Calculated properties

SevenNet-0 (machine-learned potential) predicts that BaZn2SiSn in I4mm has a volume of 23.9 Å³ per atom. DFT-PBEsol predicts that ScAuO2 in P63/mmc has a volume of 13.5 Å³ per atom. BLYP predicts that Ir2AgZn4 in Cmmm (remark: doubtful: it includes the strain energy of another functional's geometry) has a formation energy of -0.17 eV per atom. DFT-PBEsol gives Ti3In in Pm-3n a resistivity at 300 K of 81.3 μΩ cm. DFT-PBEsol gives MgAgPtZn in F-43m a resistivity at 300 K of 6.7 μΩ cm. DFT (r2SCAN) predicts that LuScNb2O8 in Cm (on the lattice of LuAlNb2O8) (remark: without LO-TO splitting) has a highest zone-center phonon frequency of 934 cm⁻¹. PBEsol+D3(BJ) predicts that InAlGaAs2Sb in Cm (remark: doubtful: it includes the strain energy of another functional's geometry) has a formation energy of -0.11 eV per atom. BEEF-vdW predicts that Ti4Cr4C3N in I4mm has a formation energy of -0.70 eV per atom. DFT (r2SCAN) gives In4Ga2P3As3 in Pmm2 (on the lattice of In4Ga2P3Sb3) a calculated band gap of 0.00 eV. DFT-PBEsol gives Hf2TaCu in P4/mmm a lowest optical phonon at the zone centre (negative if imaginary) of 85.80 cm⁻¹. DFT-PBEsol gives SnPbGe2 in Pmc21 (remark: without LO-TO splitting) a highest zone-center phonon frequency of 220 cm⁻¹. DFT-PBEsol predicts that RbGeSbBr6 in P312 (+2% uniaxial strain along [0001]) (remark: without LO-TO splitting) has a highest zone-center phonon frequency of 192 cm⁻¹. PET-MAD-S 1.6 (machine-learned potential) gives Ba2STe in P4/mmm a volume of 38.5 Å³ per atom. DFT-PBEsol gives Rh2CoAl4 in R-3m an elastic constant C33 of 263.6 GPa, an elastic constant C44 of 55.64 GPa, a Poisson's ratio (Hill average) of 0.316, a longitudinal speed of sound in a polycrystal of 6.416 km/s, a transverse speed of sound in a polycrystal of 3.330 km/s and an elastic Debye temperature of 460.2 K. DFT-PBEsol predicts that Nowotny–Juza lithium zinc arsenide (-2% uniaxial strain along [110]) has a volume of 16.7 Å³ per atom. DFT (r2SCAN) gives CaMg2Ga2N4 in Cm a density of 4.199 g/cm³, a mean distance to the nearest neighbour of 2.034 Å, a lattice constant a of 11.35 Å, a lattice constant b of 3.291 Å, a lattice constant c of 8.157 Å and a β of the conventional cell of 132.5 °. PET-OMat-S (machine-learned potential) gives LaRhAs in I41md (-0.75% biaxial strain in the (001) plane) (remark: without LO-TO splitting) a highest zone-center phonon frequency of 229 cm⁻¹. hybrid DFT (HSE06) gives TaSnSi2CGe3 in Cm a calculated band gap of 0.00 eV. DFT (r2SCAN) gives VFeCoIn in F-43m (remark: not the ground state; doubtful) an elastic constant C12 of 121.5 GPa, an elastic constant C44 of 87.33 GPa, a largest spin moment on one atom of 2.623 μB, a Poisson's ratio (Hill average) of 0.357, a longitudinal speed of sound in a polycrystal of 4.679 km/s and a transverse speed of sound in a polycrystal of 2.205 km/s. DD-PBE0 predicts that KAgF2 in P63/mmc (+1.5% biaxial strain in the (11-20) plane) has a calculated smallest direct gap of 6.349 eV. DFT (r2SCAN) gives RuAg4 in R-3m a net magnetic moment of 0.28 μB per atom. DFT (LDA) gives Hf2S in P63/mmc (+2.4% biaxial strain in the (10-10) plane) an energy relative to the unstrained cell of 17.06 meV/atom and a mean in-plane stress, positive in tension of 6.192 GPa. hybrid DFT (HSE06) gives Ag2CdHfSe2Te2 in Fmm2 a lowest optical phonon at the zone centre (negative if imaginary) of 30.91 cm⁻¹. Stillinger-Weber (force field) predicts that Cd2Hg3STe4 in Cm (-1.6% uniaxial strain along [010]) has an energy relative to the unstrained cell of 1.289 meV/atom and a uniaxial stress, positive in tension of -0.801 GPa. DFT (r2SCAN) predicts that MnFePtGa in F-43m has a density of states within about 0.2 eV of the Fermi level of 1.246 states/eV per atom, a mean Fermi velocity of 2.309 10⁵ m/s, a spin polarisation near the Fermi level of -70.27 % and a largest spin moment on one atom of 3.562 μB. hybrid DFT (HSE06) predicts that Y2ZnIn in P4/mmm (+2.4% uniaxial strain along [001], other dimensions held) (remark: without LO-TO splitting) has a highest zone-center phonon frequency of 146 cm⁻¹. B1WC predicts that CsFeF6 in R-3m has a largest spin moment on one atom of 2.523 μB. HISS+SOC predicts that NbPt2 in I4/mmm has a lowest optical phonon at the zone centre (negative if imaginary) of 119.4 cm⁻¹. DFT (r2SCAN) gives Al3InSnO8 in Cm a density of 4.871 g/cm³, a mean distance to the nearest neighbour of 1.854 Å, a lattice constant a of 12.14 Å, a lattice constant b of 3.090 Å, a lattice constant c of 9.597 Å and a β of the conventional cell of 123.1 °. DFT-PBEsol gives GaAl5Sb6 in Pmm2 a volume of 29.2 Å³ per atom. DFT-PBEsol predicts that Mg2Sc3Ag in P4/mmm has a resistivity times mean free path, ρλ (along c) of 13.56 10⁻¹⁶ Ω m². DFT (LDA) gives La2Ni2GeP in P-6m2 a density of states within about 0.2 eV of the Fermi level of 0.625 states/eV per atom.